Computed values

When Co$_{2}$InSn$_{2}$Pb (Cmmm, No. 65) is calculated with r2SCAN+rVV10, the formation enthalpy is 0.1 eV atom⁻¹. We ran HSEsol on a sheet of InSiTe3 and found that its electron affinity χ is 4.3 eV. When Cu$_{4}$ZnCdGe$_{2}$Te$_{8}$ (C2, No. 5) is calculated with PET-MAD-S 1.6 (machine-learned potential), the bulk modulus B is 50 GPa. When BaZnGa (Pnma, No. 62) is calculated with r2SCAN, the N(E) within ~0.4 eV of E$_{F}$ is 0.642 states/eV per atom. We ran HSE06 on the (11-20) surface of MgHgI2 (R-3m) (6.1 Å film) and found that its valence band maximum below the vacuum level is 6.4 eV. When the PtGaAl$_{4}$ (110) surface (I4$_{1}$/amd, No. 141) (t$_{film}$ = 6.3 Å) is calculated with HSE06, the calculated bandgap energy is 0.0 eV. When the (100) surface of Ca3Cu2Al7 (C2/m) (4.5 Å film) is calculated with SG4 (remark: doubtful: it includes the strain energy of another functional's geometry), the E$_{surf}$ is 1.2 J m-2. When In substituting for Ga (site 3 of 7) in Ga7P4As2Sb (R3m) (1 in 21) is calculated with r2SCAN, the energy of substitution is 0.3 eV.